crystal  symmetry  functional  result
CoTe2O5  #62  r2SCAN+U  electron mass (along b) 1.1 m_e; electron mass (along a) 1.1 m_e; electron mass (along c) 21 m_e
SrSnCl4  I-4m2  r2SCAN+rVV10  electron mass (in the ab plane) 0.33 m_e; electron mass (along c) 12 m_e
RbLaTiSe4  #11  r2SCAN+rVV10  electron mass (along b) 1.2 m_e; electron mass (at 3° from c) 3.7 m_e; electron mass (at 3° from the normal to the bc plane) 13 m_e
Sr2HgSbAs  #36  r2SCAN+rVV10  electron mass (along b) 0.057 m_e; electron mass (along c) 0.14 m_e; electron mass (along a) 0.14 m_e